formula  case  method  result
wurtzite GaN  complex formed by a Ge-on-Ga substitution and the N vacancy, charge +1, spin 1/2, about C3v symmetry, nucleus: Ga with 4 N at 1.94 to 1.97 Å, 3.18 Å from the atom with the most spin, mean of 6 alike  r2SCAN on HSE06 geometries  ⁶⁹Ga quadrupole coupling constant 7.98 MHz; net unpaired spin inside the atomic Voronoi polyhedron 0.000 electrons
monoclinic Ga2O3  complex formed by a Cl-on-O substitution and a N-on-O substitution, charge +1, spin 1/2, on the O site with 3 Ga at a mean 1.91 Å and the O site with 3 Ga at a mean 1.87 Å, about C1 symmetry, nucleus: Ga with 4 O at 1.82 to 1.88 Å, 3.4 Å from the atom with the most spin  HSE06 hybrid DFT  ⁶⁹Ga quadrupole coupling constant 18.2 MHz; η_EFG 0.72; net unpaired spin inside the atomic Voronoi polyhedron -0.001 electrons; net p-electron spin within the atom's projector augmented-wave sphere -0.001 electrons